Simulation summary

compound, space group, functional, remark, highest phonon wavenumber at q = 0 (without LO–TO splitting) [cm^-1]
ZnAlNO, Pca21, PBEsol, without LO-TO splitting, 742
rhombohedral ordered Ga2S0.5Se1.5Te, #160, r²SCAN+D3(BJ), without LO-TO splitting, 290
tetragonal ordered NaIn0.5Ga0.5Te2, #121, HSE06, without LO-TO splitting, 219
monoclinic ordered Ba0.2Ca0.8O, #12, PBEsol, without LO-TO splitting, 470
rhombohedral strontium hexafluoroplumbate, #148, PBEsol, without LO-TO splitting, 500
YScZn2, P4/mmm, PBEsol, without LO-TO splitting, 194
monoclinic ordered NaInSe0.5Te1.5, #5, r2SCAN, without LO-TO splitting, 199
orthorhombic Mn3Ni2, #71, PET-OMat-S (machine-learned potential), without LO-TO splitting, 305